Simulation summary

Formula, Case, Method, Remark, Initial-state Zn 1s binding-energy shift (relative to its element's mean in the defect-free film) [eV], Initial-state Zn 1s binding-energy shift (relative to the same atom without the defect) [eV]
amorphous InGaZnO4 (cooled at 270 K/ps), "Zn atom (bonded to 4 O; 2.81 Å from the defect) at an O vacancy holding one H (charge +1; as H on metal; the missing O was bonded to 2 In and 2 Zn; nearest metals In at 1.9 Å, In at 2.4 Å, Zn at 2.8 Å, Zn at 2.8 Å and Zn at 3.0 Å)", r2SCAN, "not checked against measurements; a learned potential made the glass; without the cell's charged background, about 0.2 eV higher per unit of positive charge; with the core hole its sign may differ", 0.57, 0.22